MACE-MPA-0 (machine-learned potential) gives In substituting for Sn in Ba2Sr3Ga5Sn (P-6m2) (1 in 4) a substitution energy of 0.90 eV.

r2SCAN+SOC predicts that Sn on the Ga site (SnGa) (site 1 of 3) in Ga3 Ge1 Sc4 (Pmm2, orthorhombic) (1-in-12 replacement) (remark: doubtful: it includes the strain energy of another functional's geometry) has a substitution energy of 0.09 eV.

r2SCAN predicts that Bi on the Au site (BiAu) (6-fold site) in Au3 Ni3 Te8 (R-3m, rhombohedral) (1-in-6 replacement) has a substitution energy of 0.37 eV.

LDA predicts that Pd on the Au site (PdAu) in Ag1 Au1 Mg2 (Fm-3m, cubic) (1-in-16 replacement) (remark: doubtful: it includes the strain energy of another functional's geometry) has a substitution energy of -0.12 eV.

PET-MAD-S 1.6 (machine-learned potential) gives Sb substituting for Sn (site 2 of 3) in Ir5Sn7 (I4mm) (1 in 21) a substitution energy of 0.11 eV.

GAM gives Sb on the P site (SbP) in wurtzite BP (1-in-36 replacement) a substitution energy of 2.62 eV.

PBEsol gives Sn on the Zn site (SnZn) (8-fold site) in Ba1 Mg6 Zn4 (P-6m2, hexagonal) (1-in-12 replacement) a substitution energy of -0.63 eV.

PET-OMat-S (machine-learned potential) predicts that Sb on the Mo site (SbMo) (site 3 of 3) in Mo3 S5 Se3 Ti1 (Cm, monoclinic) (1-in-6 replacement) (remark: doubtful: it includes the strain energy of another functional's geometry) has a substitution energy of 3.69 eV.

HSE06 predicts that Ga on the Si site (Ga_Si) (next to 1 Hf, 5 Si, 1 Ta and 3 V) in Hf1 Si6 Ta1 V1 (P2, monoclinic) (1-in-24 replacement) has a substitution energy of 0.48 eV.

PBEsol gives Ge on the Sn site (GeSn) in kesterite-type Cu2ZnSnSe4 (1-in-4 replacement) a substitution energy of 0.25 eV.

r2SCAN gives Ni on the Ru site (NiRu) in Ba2 Ga6 Ir1 Ru1 (Fm-3m, cubic) (1-in-4 replacement) (remark: doubtful) a substitution energy of 0.81 eV.

PBEsol predicts that C substituting for Ge (next to 2 Si and 2 Sn) in Sn3Ge2Si7 (Pm) (1 in 4) has a substitution energy of 1.60 eV.

PBEsol gives Sn on the Tl site (SnTl) in Hf2TlC MAX phase (1-in-8 replacement) a substitution energy of -0.73 eV.

BEEF-vdW predicts that Br substituting for S (site 6 of 7) in W4S7Te (Pm) (1 in 28) (remark: doubtful: it includes the strain energy of another functional's geometry) has a substitution energy of 2.09 eV.

MACE-MPA-0 (machine-learned potential) predicts that Pb on the Al site (PbAl) in Heusler TiCo2Al (1-in-8 replacement) has a substitution energy of 2.69 eV.

optB88-vdW predicts that Lu on the Y site (LuY) in Mg1 P2 Pt2 Y1 (P6_3/mmc, hexagonal) (1-in-6 replacement) (remark: doubtful: it includes the strain energy of another functional's geometry) has a substitution energy of 0.46 eV.